Within transition-state theory on optB88-vdW//r²SCAN+rVV10, the reaction N-H* + Ru(EtCp)(dmpd) → N-Ru(EtCp)* + Hdmpd (Ru(EtCp)(dmpd) = (2,4-dimethylpentadienyl)(ethylcyclopentadienyl)ruthenium) at a full inhibitor layer of butanal (bound by butanal → C4H8O*; 0.9 per nm²) on amorphous Si3N4 with 4.3 NH2 and 4.3 NH per nm² (1.16 nm² cell, gas at 10 Pa) (remark: not checked against measurements; crowded by its periodic images; from a constrained structure, not a true saddle; its edge-sharing tetrahedra may be unusually reactive; one patch of a glass that a learned potential made; the slab has a lower form; with estimated vibrations) is found to have a Arrhenius activation energy of the reaction from the adsorbed state (250 °C) of 1.45 eV and a log10 of the rate constant of the reaction from the adsorbed state in s⁻¹ (250 °C) of 0.3.
A substitutional magnesium dopant in silicon (Si) (total spin moment of 1 μB in the -1 charge state and 0 μB in the -2 charge state) was studied in DD-r²SCAN + one-dimensional multiphonon theory with HSE06 coupling (remark: the carrier changes its orbital on the way; from an extrapolated curve; other routes probably dominate; such values missed their lab check badly, and real capture can be far faster), where its direct multiphonon capture cross-section at 300 K (hole capture at charge -2) equals 7.6e-21 cm².
A Cl atom (bonded to Al, and to Hf of the surface; one of 2 alike) of intact adsorbed AlCl3 on monoclinic HfO$_2$(-111) hydroxylated to 2.3 bridged and 2.3 terminal OH groups/nm² (surface concentration Γ = 0.76 nm⁻²) was studied in PBEsol ΔSCF on r²SCAN+rVV10 geometries (remark: its lab check passed, but had no case like this), where its core-level Cl 2p3/2 binding energy (from the vacuum level of the adsorbate-free surface, calibrated to one measured line) equals 203.82 eV.
Within HSE06 (relaxed in HSE06), self-trapped holes (a peroxide at charge +2) in amorphous InGaZnO4 (on atoms within a few Å of an O site at the top of the valence band, originally bonded to Zn at 1.87 Å, Zn at 1.90 Å, In at 2.06 Å) (remark: a learned potential made the glass; not checked against measurements, and a related check on crystals missed; one site in one model; a lower form of another sort isn't counted) is found to have a transition level below conduction band (+2/+1) of 1.63 eV, a transition level below conduction band (+1/0) of 2.27 eV, a transition level above valence band (+2/+1) of 1.00 eV and a transition level above valence band (+1/0) of 0.36 eV.
Within ωB97M-V/SMD//B3LYP-D4, the Si-N cleavage reaction in silicon nitride wet etching by aqueous HF$_2$⁻ (model cluster Si(NH$_2$)$_2$F-NHSiH$_3$) (associative pathway, 4 additional explicit waters, etchant concentration 1 mol/L) (remark: this method missed its lab check; probably overstates the barrier, as another protonated group would leave first; another path, with a much lower barrier, may be taken instead; ωB97M-V's Si-N barriers are far below those from measured etch rates) is found to have a gas-phase electronic part of the Gibbs energy barrier at 25 °C of 103.2 kJ/mol, a continuum solvation part of the Gibbs energy barrier at 25 °C of -42.5 kJ/mol, a zero-point part of the Gibbs energy barrier at 25 °C of -15.5 kJ/mol, a thermal enthalpy part of the Gibbs energy barrier at 25 °C of -1.4 kJ/mol and an entropic (-TΔS) part of the Gibbs energy barrier at 25 °C of 3.0 kJ/mol.
The reaction GeH4(g) + Cl* → H* + GeH3Cl(g) (exchange with a surface group; the two bonds swap partners) at a surface Si atom on Si(001)-(2×1):Cl with a single P atom directly beneath the reaction site (2.36 nm² slab cell) was studied in HSE06-D3(BJ)//r²SCAN+rVV10 (remark: not checked against measurements; a lower path may exist; its electronic state is in doubt), where its activation barrier (from the adsorbed state) equals 1.64 eV, its transition-state energy (relative to the separated reactants) equals 1.44 eV and its reverse barrier (from the adsorbed products) equals 1.14 eV.
Within HSE06 on r²SCAN+rVV10 geometries, a 5-layer stack of MoS2 in AbA CaC BcB CaC AcA stacking (stacking written from the bottom layer up, anion sites capitalized) (remark: not checked against measurements) is found to have a conduction band minimum relative to the vacuum above (at K) of -4.270 eV, a share of the conduction band minimum on layer 1 from the bottom of 0.00 %, a share of the conduction band minimum on layer 2 from the bottom of 0.00 %, a share of the conduction band minimum on layer 3 from the bottom of 100 %, a share of the conduction band minimum on layer 4 from the bottom of 0.00 % and a share of the conduction band minimum on layer 5 from the bottom of 0.00 %.
Within r²SCAN, Ge migration by the vacancy mechanism in TaSi2 (P6222) (on Si's site, paired with a vacancy of Si) (remark: not checked against measurements) is found to have a solute-vacancy binding energy (positive if they attract) of 0.18 eV.